Calculated properties

Au$_2$CoSn (space group P4/mmm, tetragonal) by optB88-vdW → net magnetization 0.37 Bohr magnetons per atom
Ga$_2$NiRh$_3$ (space group P-3m1, trigonal), uniaxial ε_[1-100] = -3%, ε$_⊥$ = 0 by BEEF-vdW → net magnetization 0.22 Bohr magnetons per atom
Co$_2$FeZn (space group Fm-3m, cubic) by HISS → net magnetization 1.70 Bohr magnetons per atom
CoFe$_6$Pt (space group P-6m2, hexagonal) by HSE (remark: not the ground state) → net magnetization 2.56 Bohr magnetons per atom
Fe$_2$MnNi (space group Fm-3m, cubic) by revTPSS → net magnetization 2.15 Bohr magnetons per atom
CoLaSn (space group P4/nmm, tetragonal) by PBEsol+SOC → net magnetization 0.20 Bohr magnetons per atom
CuGa$_2$MnPd$_4$ (space group P4/mmm, tetragonal) by GGA-PBEsol → net magnetization 0.00 Bohr magnetons per atom
C$_{14}$H$_8$Fe$_2$N$_6$O$_4$S$_4$ (space group P-1, triclinic), at 8 GPa by r2SCAN+D3(BJ) → net magnetization 0.05 Bohr magnetons per atom
CoPd$_2$Pt$_2$ (space group I4/mmm, tetragonal) by r²SCAN → net magnetization 0.75 Bohr magnetons per atom
MnFeCoNi (space group I-4m2), at 6 GPa by GGA-PBEsol → net magnetization 0.96 Bohr magnetons per atom [experiment: MnFeCoNi (fcc, Fm-3m) at ambient pressure: saturation moment per atom = 0.19 μB (as-cast, not at 0 K)]
AsCaCo$_2$P (space group I4mm, tetragonal) by LDA+SOC → net magnetization 0.21 Bohr magnetons per atom
MgMnRh$_2$ (space group Fm-3m, cubic), fixed MgTaRh$_2$ cell by LDA (VWN) → net magnetization 0.93 Bohr magnetons per atom